Relaxed structures from a DFT study of an As vacancy near the interface of HfO2 on GaAs(110)

They can include metastable forms and reference structures, such as a clean host or a free molecule. Learned potentials proposed many of the starting structures, and made any amorphous part.

A periodic cell (As47Ga48H4Hf39O78, charge -1), relaxed in HSE06:
216
Lattice="11.3358 0 0 0 12.0234 0 -0.0142 0.5917 27.5038" pbc="T T T"
As 7.052 0.119 0.036
Ga 8.203 2.285 0.103
As 1.242 0.113 0.315
As 6.89 4.384 0.284
Ga 2.827 2.058 0.467
As 1.324 4.048 0.471
Ga 8.698 10.369 0.49
Ga 8.516 6.157 0.638
Ga 2.659 10.161 0.572
As 1.285 8.086 0.724
As 7.335 8.309 0.671
Ga 2.63 6.038 0.804
Ga 5.853 0.202 2.245
As 9.811 2.194 2.234
Ga 0.011 0.242 2.424
Ga 5.664 4.185 2.428
As 4.31 10.253 2.388
As 4.293 2.13 2.456
Ga 11.324 4.092 2.524
As 4.311 6.215 2.535
Ga 5.7 8.246 2.536
As 9.958 6.146 2.585
As 9.952 10.257 2.581
Ga 11.26 8.211 2.723
As 7.079 0.193 4.408
Ga 8.527 2.18 4.364
As 7.076 4.165 4.448
Ga 2.87 10.262 4.426
As 1.424 0.23 4.455
Ga 2.918 2.179 4.498
As 1.453 4.168 4.519
Ga 2.858 6.196 4.541
Ga 8.482 6.168 4.536
As 7.098 8.207 4.542
As 1.474 8.226 4.585
Ga 8.496 10.235 4.55
Ga 5.687 0.203 6.442
As 9.932 2.2 6.424
Ga 0.027 0.208 6.5
As 4.254 2.198 6.544
Ga 5.681 4.189 6.481
As 9.949 6.209 6.502
Ga 5.653 8.228 6.528
As 4.244 10.238 6.463
As 9.946 10.217 6.537
Ga 0.033 4.194 6.559
As 4.261 6.194 6.558
Ga 0.035 8.218 6.578
As 7.116 0.184 8.439
As 1.404 0.212 8.54
Ga 8.523 2.2 8.456
As 7.123 4.207 8.459
Ga 8.481 6.245 8.463
As 7.066 8.243 8.528
Ga 2.834 10.242 8.494
Ga 2.834 2.201 8.572
As 1.414 4.22 8.638
Ga 2.875 6.202 8.616
As 1.454 8.203 8.569
Ga 8.562 10.211 8.577
Ga 5.67 4.213 10.431
Ga 5.685 12.227 10.433
As 4.269 2.215 10.546
As 9.917 2.197 10.502
As 9.838 6.301 10.482
Ga 5.603 8.223 10.527
As 4.212 10.24 10.506
Ga 0.074 0.243 10.64
Ga 11.156 4.275 10.555
Ga 0.097 8.174 10.628
As 10.035 10.205 10.58
As 4.235 6.173 10.652
H 0.308 4.393 12.246
As 7.298 12.221 12.293
Ga 8.32 6.268 12.412
Ga 8.535 2.308 12.536
As 7.036 4.21 12.467
As 6.998 8.291 12.51
Ga 2.71 10.191 12.497
As 1.541 0.402 12.628
As 1.562 7.921 12.596
Ga 8.587 10.151 12.559
Ga 3.032 2.619 12.687
Ga 3.021 5.476 12.878
Ga 11.215 4.491 14.021
Ga 5.633 12.083 13.953
As 9.658 6.302 14.412
Ga 11.228 8.225 14.351
As 4.1 10.229 14.439
As 10.049 2.403 14.498
Ga 11.242 12.311 14.491
As 4.402 2.09 14.642
Ga 5.772 4.147 14.584
Ga 5.643 8.294 14.564
As 9.903 10.255 14.647
As 4.408 6.165 14.87
O 1.251 5.191 15.03
O 6.425 11.623 15.62
H 6.569 8.543 15.807
O 7.09 4.1 15.985
O 0.44 8.027 16.262
O 0.177 0.6 16.441
Hf 1.581 6.235 16.636
Hf 8.379 5.571 16.746
Hf 4.387 11.901 16.659
O 8.688 7.88 17.196
Hf 10.27 9.039 17.307
Hf 10.367 2.238 17.361
O 9.062 3.779 17.406
O 6.569 6.259 17.44
Hf 7.256 11.578 17.37
O 3.091 1.172 17.482
O 5.872 1.153 17.504
O 2.747 10.732 17.494
O 8.521 1.268 17.554
Hf 6.942 2.833 17.617
O 2.864 4.886 17.571
O 3.191 7.458 17.591
O 5.088 3.764 17.837
O 0.19 5.563 17.829
O 5.383 10.492 17.836
O 9.002 10.626 17.805
Hf 4.627 5.918 17.904
Hf 1.305 12.184 18.036
O 1.052 2.476 18.116
Hf 3.176 3.027 18.328
Hf 3.688 9.253 18.474
O 8.752 5.958 18.742
O 0.057 10.426 18.693
Hf 7.431 7.552 18.891
O 10.794 0.977 19.017
O 10.675 7.911 19.023
O 5.254 7.737 19.179
O 7.313 11.8 19.471
Hf 10.605 5.84 19.555
Hf 9.381 11.701 19.565
O 7.163 3.204 19.65
O 10.484 3.599 19.757
O 7.641 9.264 19.837
O 4.882 5.224 19.949
O 2.15 9.044 19.859
O 1.915 0.702 19.969
O 4.307 2.159 20.032
O 2.218 3.787 19.985
O 4.174 10.367 20.21
Hf 0.696 2.435 20.368
Hf 0.156 9.127 20.357
Hf 6.265 10.497 20.58
O 7.23 6.824 20.794
O 8.992 1.285 20.934
Hf 8.794 3.438 20.906
Hf 5.516 3.461 20.921
O 0.663 6.363 21.001
O 10.129 10.602 21.071
Hf 3.477 0.591 21.215
O 9.389 5.35 21.195
Hf 5.245 6.804 21.201
Hf 2.269 5.16 21.541
O 3.284 7.069 21.455
O 5.42 12.125 21.563
O 10.053 8.069 21.682
Hf 3.118 9.167 21.733
O 5.278 8.832 21.845
O 0.176 1.296 22.051
O 0.946 3.677 22.104
O 7.217 4.343 22.091
O 4.1 4.265 22.224
O 1.139 8.909 22.223
O 7.517 10.852 22.297
Hf 8.167 6.275 22.545
O 2.91 1.847 22.6
O 3.057 11.067 22.556
O 5.932 2.327 22.69
Hf 9.193 9.597 22.724
Hf 9.683 0.925 22.834
O 9.318 3.011 22.833
Hf 0.186 7.246 23.043
O 5.862 6.519 23.144
O 7.741 8.279 23.308
O 1.764 5.897 23.364
Hf 6.264 12.276 23.352
O 9.977 6.064 23.608
Hf 0.989 2.39 23.711
O 10.025 11.164 23.782
Hf 4.228 3.043 23.942
Hf 5.804 8.652 23.87
O 3.528 8.852 23.944
O 7.911 1.146 24.004
Hf 7.585 3.191 23.972
O 10.243 8.611 24.175
O 5.544 10.611 24.267
O 4.613 0.955 24.474
O 7.802 5.326 24.452
Hf 3.439 11.382 24.541
O 10.737 1.457 24.583
O 1.724 12.423 24.665
O 2.431 3.223 24.829
O 3.999 5.056 24.765
O 0.184 4.251 24.91
O 5.917 3.55 24.994
Hf 5.812 5.697 25.154
O 0.877 7.289 25.155
Hf 2.022 5.258 25.271
O 0.942 9.876 25.342
Hf 9.804 5.095 25.36
Hf 11.299 11.678 25.383
O 5.703 7.633 25.529
Hf 2.539 8.549 25.662
O 8.8 3.384 25.778
Hf 10.723 8.58 26.071
O 3.407 10.325 26.305
O 3.096 6.78 26.421
O 9.732 6.783 26.565
O 9.998 10.439 26.595
H 3.88 2.627 26.821
H 6.421 8.837 26.979

A periodic cell (As47Ga48H4Hf39O78, charge -2, net moment 1 μB), relaxed in HSE06:
216
Lattice="11.3358 0 0 0 12.0234 0 -0.0142 0.5917 27.5038" pbc="T T T"
As 7.057 0.121 0.031
Ga 8.21 2.289 0.1
As 1.244 0.114 0.314
As 6.894 4.387 0.28
Ga 2.83 2.058 0.467
As 1.328 4.049 0.469
Ga 8.703 10.371 0.486
Ga 8.521 6.158 0.637
Ga 2.663 10.161 0.571
As 1.287 8.087 0.721
As 7.338 8.311 0.667
Ga 2.634 6.039 0.8
Ga 5.859 0.202 2.243
As 9.813 2.194 2.232
Ga 0.016 0.241 2.425
Ga 5.67 4.184 2.428
As 4.312 10.253 2.387
As 4.298 2.13 2.455
Ga 11.328 4.09 2.524
As 4.315 6.214 2.528
Ga 5.704 8.246 2.535
As 9.96 6.145 2.585
As 9.955 10.257 2.577
Ga 11.263 8.21 2.723
As 7.081 0.191 4.405
Ga 8.531 2.178 4.368
Ga 2.873 10.259 4.432
As 1.428 0.229 4.454
Ga 2.924 2.177 4.503
As 1.456 4.165 4.516
As 7.077 4.162 4.45
Ga 2.863 6.193 4.538
Ga 8.484 6.165 4.541
As 7.1 8.205 4.539
As 1.475 8.222 4.583
Ga 8.499 10.234 4.55
Ga 5.687 0.2 6.444
As 9.934 2.199 6.426
Ga 0.031 0.207 6.505
Ga 5.681 4.183 6.491
As 9.948 6.202 6.507
Ga 5.654 8.222 6.531
As 4.243 10.233 6.468
As 9.952 10.216 6.53
As 4.251 2.193 6.55
Ga 0.041 4.19 6.566
As 4.26 6.189 6.55
Ga 0.036 8.213 6.582
As 7.121 12.2 8.431
As 1.402 0.208 8.544
Ga 8.518 2.198 8.461
As 7.105 4.199 8.479
Ga 8.472 6.233 8.469
As 7.069 8.239 8.523
Ga 2.834 10.237 8.511
Ga 2.847 2.192 8.602
As 1.425 4.217 8.636
Ga 2.893 6.204 8.627
As 1.453 8.196 8.57
Ga 8.56 10.203 8.569
Ga 5.618 4.208 10.449
Ga 5.666 12.236 10.419
As 9.915 2.184 10.504
As 9.832 6.286 10.485
Ga 5.586 8.203 10.51
As 4.21 10.233 10.519
As 4.236 2.197 10.597
Ga 11.161 4.26 10.55
Ga 0.09 8.165 10.633
As 10.018 10.188 10.573
Ga 0.065 12.239 10.649
As 4.207 6.185 10.674
H 0.309 4.407 12.236
As 7.287 12.213 12.279
Ga 8.306 6.256 12.416
Ga 8.516 2.304 12.533
As 7.01 4.204 12.476
As 6.976 8.275 12.51
Ga 2.665 10.159 12.502
As 1.537 0.333 12.62
As 1.551 7.924 12.599
Ga 8.563 10.136 12.554
Ga 2.844 2.626 12.723
Ga 2.853 5.495 12.965
Ga 5.62 12.089 13.94
Ga 11.228 4.479 14.004
Ga 11.21 8.236 14.339
As 9.661 6.289 14.409
As 4.097 10.226 14.437
As 10.056 2.388 14.48
Ga 11.236 12.28 14.465
As 4.377 2.066 14.63
Ga 5.735 4.138 14.596
Ga 5.655 8.303 14.6
As 9.864 10.249 14.659
As 4.419 6.181 14.944
O 1.232 5.172 15.069
O 6.44 11.632 15.608
H 6.618 8.598 15.809
O 7.091 4.096 15.989
O 0.439 8.035 16.261
O 0.18 0.589 16.432
Hf 1.582 6.251 16.638
Hf 4.388 11.929 16.631
Hf 8.386 5.561 16.741
O 8.702 7.882 17.198
Hf 10.367 2.225 17.328
Hf 10.276 9.048 17.298
O 9.078 3.775 17.404
Hf 7.249 11.571 17.358
O 3.097 1.184 17.492
O 5.878 1.151 17.51
O 6.593 6.258 17.456
O 2.745 10.748 17.486
O 8.526 1.264 17.551
Hf 6.941 2.832 17.613
O 2.867 4.902 17.581
O 3.187 7.483 17.599
O 5.092 3.769 17.84
O 0.206 5.578 17.849
O 5.386 10.499 17.826
O 9 10.626 17.81
Hf 4.629 5.942 17.858
Hf 1.31 12.197 18.028
O 1.052 2.483 18.11
Hf 3.185 3.043 18.324
Hf 3.695 9.279 18.459
O 8.768 5.957 18.742
O 0.059 10.441 18.692
Hf 7.449 7.554 18.883
O 10.796 0.991 19.012
O 10.682 7.925 19.027
O 5.264 7.745 19.171
O 7.317 11.808 19.471
O 7.167 3.209 19.65
Hf 10.614 5.852 19.562
Hf 9.383 11.713 19.551
O 10.493 3.619 19.776
O 7.642 9.267 19.843
O 2.154 9.063 19.858
O 1.916 0.705 19.971
O 4.311 2.165 20.037
O 2.222 3.792 19.983
O 4.884 5.223 19.964
O 4.177 10.386 20.204
Hf 0.698 2.442 20.357
Hf 0.16 9.148 20.352
Hf 6.271 10.507 20.574
O 7.239 6.83 20.792
O 8.993 1.297 20.932
Hf 8.798 3.447 20.902
Hf 5.52 3.473 20.919
O 0.67 6.365 21.015
O 10.127 10.619 21.068
Hf 3.483 0.593 21.207
O 9.39 5.36 21.204
Hf 5.252 6.82 21.173
Hf 2.284 5.161 21.54
O 3.291 7.077 21.456
O 5.425 12.131 21.567
O 10.06 8.08 21.677
Hf 3.12 9.174 21.724
O 5.279 8.846 21.84
O 0.18 1.3 22.044
O 0.962 3.678 22.106
O 7.219 4.346 22.092
O 4.096 4.251 22.236
O 1.143 8.917 22.222
O 7.523 10.86 22.297
Hf 8.165 6.28 22.543
O 2.916 1.837 22.607
O 3.062 11.069 22.553
O 5.94 2.328 22.697
Hf 9.196 9.604 22.717
Hf 9.688 0.93 22.825
O 9.323 3.016 22.831
Hf 0.192 7.249 23.033
O 5.862 6.525 23.132
O 7.743 8.287 23.305
O 1.774 5.903 23.364
Hf 6.271 12.279 23.353
O 9.978 6.076 23.609
Hf 1.001 2.385 23.701
O 10.031 11.17 23.777
Hf 4.233 3.038 23.946
Hf 5.806 8.654 23.861
O 3.53 8.861 23.944
O 7.919 1.149 24.004
Hf 7.588 3.192 23.967
O 10.244 8.618 24.171
O 5.551 10.611 24.267
O 7.804 5.328 24.449
O 4.62 0.953 24.48
Hf 3.446 11.379 24.535
O 10.745 1.46 24.577
O 1.73 12.419 24.663
O 2.433 3.223 24.829
O 4.003 5.054 24.769
O 0.187 4.259 24.909
O 5.923 3.553 24.997
Hf 5.816 5.7 25.144
O 0.879 7.294 25.151
Hf 2.025 5.259 25.268
O 0.944 9.878 25.339
Hf 9.807 5.099 25.356
Hf 11.302 11.682 25.378
O 5.706 7.635 25.523
Hf 2.54 8.551 25.659
O 8.806 3.387 25.776
Hf 10.725 8.583 26.064
O 3.409 10.326 26.304
O 3.098 6.783 26.417
O 9.736 6.786 26.563
O 10 10.442 26.59
H 3.881 2.618 26.819
H 6.427 8.837 26.972

A periodic cell (As47Ga48H4Hf39O78, charge -2, net moment 1 μB), relaxed in HSE06:
216
Lattice="11.3358 0 0 0 12.0234 0 -0.0142 0.5917 27.5038" pbc="T T T"
As 7.053 0.121 0.019
Ga 8.211 2.288 0.09
As 1.243 0.115 0.308
As 6.895 4.387 0.279
As 1.329 4.05 0.445
Ga 2.831 2.056 0.452
Ga 8.699 10.378 0.483
Ga 8.517 6.163 0.638
Ga 2.657 10.163 0.573
As 1.28 8.091 0.719
As 7.338 8.316 0.664
Ga 2.628 6.043 0.792
Ga 5.851 0.192 2.228
As 9.81 2.183 2.209
Ga 0.016 0.234 2.418
As 4.295 2.121 2.44
Ga 5.664 4.178 2.421
As 4.306 10.245 2.384
Ga 11.322 4.083 2.488
As 4.312 6.21 2.515
Ga 5.701 8.24 2.527
As 9.956 6.137 2.582
As 9.954 10.251 2.571
Ga 11.257 8.203 2.721
Ga 8.523 2.158 4.34
As 7.075 0.17 4.386
As 7.076 4.146 4.436
Ga 2.868 10.237 4.43
As 1.424 0.21 4.45
Ga 2.919 2.159 4.484
As 1.456 4.148 4.46
Ga 2.857 6.18 4.521
Ga 8.478 6.151 4.539
As 7.1 8.193 4.527
Ga 8.497 10.219 4.541
As 1.462 8.206 4.584
Ga 5.68 0.166 6.421
As 9.919 2.173 6.391
Ga 0.017 0.181 6.496
As 4.264 2.165 6.522
Ga 0.032 4.165 6.487
Ga 5.685 4.167 6.477
As 4.267 6.171 6.522
As 9.937 6.173 6.506
Ga 5.67 8.19 6.525
As 4.243 10.197 6.463
As 9.931 10.193 6.535
Ga 0.018 8.187 6.584
Ga 8.509 2.166 8.43
As 7.082 12.176 8.429
Ga 2.82 2.181 8.532
As 1.429 4.192 8.502
As 7.097 4.171 8.475
Ga 8.513 6.175 8.516
As 7.077 8.182 8.533
Ga 2.813 10.189 8.492
As 1.403 12.198 8.528
Ga 2.909 6.163 8.595
As 1.443 8.148 8.562
Ga 8.531 10.172 8.576
As 9.954 2.19 10.423
Ga 5.588 4.249 10.432
Ga 5.608 12.192 10.408
As 4.21 2.216 10.545
As 9.928 6.147 10.519
Ga 5.566 8.107 10.503
As 4.195 10.17 10.501
Ga 0.094 4.166 10.601
Ga 0.079 8.097 10.63
As 10.023 10.14 10.564
Ga 0.03 12.22 10.61
As 4.107 6.149 10.711
As 7.254 12.157 12.226
Ga 8.492 2.245 12.379
As 7.008 4.159 12.44
Ga 8.386 6.153 12.425
As 7.02 8.182 12.479
Ga 2.691 10.133 12.498
Ga 8.55 10.09 12.523
As 1.487 0.33 12.619
As 1.522 7.88 12.623
Ga 2.913 2.544 12.676
Ga 2.632 5.286 13.357
Ga 5.624 12.05 13.922
As 9.866 2.242 14.39
Ga 11.193 8.213 14.367
As 4.102 10.192 14.43
As 9.636 6.253 14.511
Ga 5.654 8.263 14.524
Ga 11.192 12.25 14.482
As 4.376 2.049 14.603
Ga 5.766 4.1 14.568
As 9.825 10.216 14.654
Ga 11.065 4.297 14.769
O 1.361 5.273 14.949
As 4.442 6.131 14.932
O 6.416 11.627 15.599
H 6.581 8.501 15.769
O 7.067 4.08 15.988
O 0.457 8.068 16.273
O 0.203 0.632 16.405
H 11.248 3.817 16.384
Hf 4.386 11.914 16.638
Hf 1.645 6.335 16.669
Hf 8.341 5.545 16.776
O 8.67 7.935 17.23
Hf 10.388 2.276 17.259
Hf 10.259 9.068 17.315
Hf 7.26 11.593 17.343
O 5.855 1.141 17.504
O 3.113 1.191 17.486
O 8.494 1.256 17.515
O 8.966 3.748 17.492
O 6.576 6.266 17.469
O 2.743 10.758 17.492
Hf 6.949 2.818 17.63
O 2.872 4.902 17.56
O 3.185 7.487 17.601
O 5.378 10.487 17.817
O 9.001 10.642 17.812
O 5.095 3.782 17.852
O 0.301 5.706 17.906
Hf 4.636 5.92 17.898
Hf 1.31 12.236 18.032
O 1.103 2.471 18.149
Hf 3.19 3.046 18.336
Hf 3.701 9.299 18.474
O 8.781 5.992 18.747
O 0.048 10.498 18.703
Hf 7.441 7.579 18.901
O 10.785 1.054 18.98
O 10.673 7.979 19.048
O 5.254 7.753 19.18
O 7.316 11.816 19.461
Hf 9.394 11.76 19.532
Hf 10.624 5.899 19.588
O 7.152 3.21 19.671
O 10.52 3.685 19.788
O 2.149 9.091 19.863
O 7.64 9.277 19.872
O 1.91 0.699 19.986
O 4.308 2.174 20.045
O 2.233 3.818 19.991
O 4.878 5.236 19.972
O 4.186 10.397 20.208
Hf 0.7 2.47 20.348
Hf 0.156 9.206 20.365
Hf 6.279 10.532 20.586
O 7.23 6.837 20.8
O 8.998 1.332 20.913
Hf 5.518 3.478 20.936
Hf 8.804 3.482 20.891
O 0.667 6.388 21.043
O 10.115 10.672 21.073
Hf 3.476 0.609 21.219
O 9.383 5.398 21.213
Hf 5.247 6.833 21.192
O 3.285 7.096 21.453
Hf 2.285 5.177 21.552
O 5.421 12.148 21.578
O 10.069 8.121 21.675
Hf 3.12 9.19 21.73
O 5.277 8.857 21.849
O 0.181 1.323 22.037
O 0.966 3.7 22.111
O 7.219 4.362 22.096
O 4.097 4.273 22.248
O 1.143 8.948 22.231
O 7.518 10.885 22.305
O 2.917 1.857 22.615
Hf 8.156 6.298 22.557
O 3.066 11.083 22.562
O 5.934 2.343 22.705
Hf 9.19 9.628 22.718
Hf 9.69 0.946 22.808
O 9.323 3.034 22.818
Hf 0.191 7.275 23.038
O 5.859 6.537 23.144
O 7.737 8.306 23.305
O 1.78 5.931 23.372
Hf 6.267 12.296 23.365
O 9.975 6.103 23.614
Hf 0.996 2.405 23.701
O 10.027 11.189 23.774
Hf 5.799 8.668 23.872
O 3.529 8.869 23.947
O 7.923 1.166 23.996
Hf 4.232 3.052 23.96
Hf 7.593 3.206 23.964
O 10.235 8.64 24.174
O 5.548 10.625 24.276
O 4.617 0.968 24.492
O 7.805 5.342 24.456
Hf 3.442 11.395 24.545
O 10.74 1.475 24.567
O 1.726 12.434 24.664
O 2.428 3.237 24.834
O 4.005 5.061 24.784
O 0.184 4.271 24.894
O 5.93 3.563 24.999
Hf 5.818 5.708 25.158
O 0.869 7.311 25.155
Hf 2.023 5.27 25.268
O 0.939 9.894 25.34
Hf 9.809 5.114 25.356
Hf 11.296 11.697 25.373
O 5.708 7.645 25.531
Hf 2.532 8.563 25.659
O 8.81 3.397 25.77
Hf 10.717 8.597 26.066
O 3.407 10.334 26.307
O 3.094 6.797 26.412
O 9.733 6.798 26.565
O 9.996 10.459 26.587
H 3.885 2.62 26.806
H 6.428 8.839 26.968

A periodic cell (As47Ga48H4Hf39O78, charge -3), relaxed in HSE06:
216
Lattice="11.3358 0 0 0 12.0234 0 -0.0142 0.5917 27.5038" pbc="T T T"
As 7.053 0.138 0.056
Ga 8.183 2.32 0.1
As 6.865 4.418 0.265
As 1.281 0.135 0.36
Ga 2.852 2.085 0.494
As 1.346 4.066 0.474
Ga 8.715 10.389 0.492
Ga 8.52 6.169 0.639
Ga 2.701 10.178 0.582
As 1.327 8.095 0.742
As 7.343 8.328 0.672
Ga 2.667 6.042 0.8
As 9.811 2.219 2.241
Ga 5.871 0.228 2.275
Ga 0.021 0.267 2.449
Ga 5.682 4.212 2.443
As 4.325 10.275 2.417
As 4.309 2.158 2.486
Ga 0.001 4.112 2.529
As 4.323 6.238 2.548
As 9.957 6.163 2.596
Ga 5.716 8.267 2.551
As 9.96 10.277 2.588
Ga 11.271 8.227 2.728
As 7.084 0.223 4.436
Ga 8.542 2.208 4.394
As 1.424 0.26 4.483
Ga 2.919 2.213 4.53
As 1.443 4.193 4.538
As 7.08 4.188 4.473
Ga 2.855 6.216 4.549
Ga 2.865 10.284 4.455
Ga 8.492 6.188 4.572
As 1.463 8.246 4.603
As 7.105 8.23 4.558
Ga 8.501 10.262 4.564
Ga 0.022 0.248 6.534
Ga 5.677 0.238 6.473
As 9.924 2.24 6.462
Ga 5.677 4.209 6.518
Ga 5.65 8.25 6.548
As 4.237 10.264 6.492
As 9.942 10.257 6.547
As 4.237 2.226 6.588
Ga 0.052 4.222 6.621
As 4.255 6.218 6.559
As 9.93 6.218 6.554
Ga 0.007 8.237 6.599
As 7.09 0.235 8.471
Ga 8.526 2.244 8.527
As 7.07 4.224 8.528
As 7.091 8.27 8.523
Ga 2.805 10.268 8.525
As 1.388 0.246 8.573
Ga 2.801 2.264 8.633
Ga 2.827 6.199 8.594
Ga 8.489 6.239 8.567
As 1.432 8.223 8.574
Ga 8.53 10.26 8.575
As 1.353 4.245 8.724
Ga 5.612 0.265 10.453
As 9.964 2.306 10.528
Ga 5.588 4.202 10.525
Ga 5.644 8.308 10.508
As 4.181 10.275 10.537
Ga 11.322 0.27 10.643
As 9.854 6.224 10.571
As 4.29 6.284 10.561
Ga 0.008 8.164 10.594
As 9.99 10.216 10.562
As 4.138 2.229 10.682
Ga 0.069 4.319 11.016
As 7.26 12.206 12.286
Ga 8.499 2.286 12.493
As 7.017 4.216 12.495
Ga 8.37 6.259 12.547
As 6.988 8.263 12.526
Ga 8.541 10.128 12.542
Ga 2.658 10.23 12.533
As 1.423 8.154 12.602
Ga 2.976 6.194 12.663
As 1.374 12.259 12.685
Ga 2.76 2.282 12.888
Ga 1.522 4.379 13.141
H 11.115 2.976 13.88
Ga 5.638 12.043 13.982
Ga 11.056 8.048 14.39
As 9.923 2.29 14.522
Ga 5.656 4.154 14.534
As 9.716 6.031 14.49
As 4.083 10.221 14.458
Ga 5.696 8.341 14.619
Ga 11.071 12.177 14.559
As 4.403 2.001 14.699
As 9.764 10.145 14.697
As 4.383 6.261 14.837
O 1.236 5.056 14.941
O 6.4 11.488 15.656
H 6.626 8.64 15.842
O 6.941 4.18 16.032
O 0.455 7.939 16.259
O 0.168 0.567 16.473
Hf 1.53 6.072 16.493
Hf 8.316 5.592 16.71
Hf 4.424 11.872 16.685
O 8.674 8.002 17.227
Hf 10.338 9.053 17.281
Hf 7.391 11.636 17.31
O 8.522 1.31 17.41
Hf 10.387 2.249 17.415
O 9.007 3.773 17.376
O 2.868 4.708 17.37
O 3.092 1.083 17.544
O 5.919 1.147 17.454
O 6.52 6.4 17.517
O 2.764 10.658 17.452
Hf 6.976 2.835 17.595
Hf 4.609 5.76 17.709
O 3.247 7.307 17.708
O 0.207 5.417 17.8
O 9.107 10.685 17.88
O 5.082 3.7 17.963
O 5.419 10.55 18.04
Hf 1.273 12.089 18.058
O 1.036 2.396 18.154
Hf 3.126 2.949 18.326
Hf 3.564 9.157 18.489
O 0.223 10.265 18.625
O 8.758 5.991 18.691
Hf 7.509 7.66 18.874
O 10.726 0.862 19.025
O 10.643 7.838 18.981
O 5.355 8.217 19.337
O 7.28 11.848 19.396
Hf 10.601 5.785 19.483
O 7.197 3.199 19.626
O 10.457 3.513 19.71
Hf 9.277 11.647 19.725
O 4.889 5.396 19.869
O 2.143 8.832 19.882
O 7.739 9.386 19.912
O 1.898 0.681 19.997
O 4.312 2.137 20.039
O 2.198 3.79 19.953
Hf 6.013 10.409 20.101
O 3.867 10.482 20.181
Hf 0.168 8.987 20.331
Hf 0.684 2.382 20.408
Hf 5.505 3.544 20.794
O 7.265 6.878 20.753
Hf 8.792 3.418 20.924
O 0.669 6.399 20.932
O 8.981 1.3 20.971
O 10.256 10.509 21.049
Hf 5.265 6.961 21.125
Hf 3.523 0.537 21.17
O 9.414 5.33 21.16
O 5.499 11.917 21.446
Hf 2.264 5.187 21.494
O 3.317 7.088 21.531
O 10.026 8.005 21.711
O 5.243 8.975 21.819
Hf 3.081 9.199 21.771
O 0.099 1.304 22.089
O 0.947 3.677 22.08
O 4.086 4.264 22.126
O 7.21 4.392 22.051
O 1.118 8.903 22.244
O 5.933 2.317 22.533
Hf 8.205 6.335 22.48
O 8.015 11.268 22.488
O 2.885 1.823 22.551
O 3.071 11.093 22.603
Hf 9.3 9.652 22.748
Hf 9.574 0.873 22.929
O 9.304 3.017 22.853
O 5.885 6.614 23.073
Hf 0.186 7.235 23.054
O 7.75 8.414 23.241
Hf 6.346 12.31 23.221
O 1.725 5.871 23.325
O 9.983 6.049 23.592
Hf 0.966 2.378 23.694
Hf 4.208 3.049 23.821
Hf 5.824 8.712 23.821
O 10.258 11.152 23.806
Hf 7.572 3.266 23.949
O 3.552 8.891 23.951
O 7.86 1.265 24.12
O 10.264 8.591 24.207
O 5.63 10.675 24.193
O 4.671 1.006 24.394
O 7.788 5.397 24.418
Hf 3.517 11.439 24.543
O 10.737 1.464 24.64
O 3.978 5.12 24.647
O 1.782 12.454 24.7
O 2.445 3.243 24.771
O 5.869 3.603 24.901
O 0.183 4.271 24.933
Hf 5.784 5.755 25.069
Hf 2.031 5.272 25.244
O 0.926 7.291 25.152
Hf 9.801 5.126 25.357
O 0.986 9.869 25.388
Hf 0.039 11.71 25.421
O 5.712 7.684 25.484
Hf 2.587 8.571 25.674
O 8.769 3.451 25.78
Hf 10.767 8.603 26.095
O 3.462 10.357 26.31
O 3.137 6.782 26.42
O 9.756 6.801 26.577
O 10.029 10.451 26.614
H 3.883 2.66 26.831
H 6.431 8.851 26.976
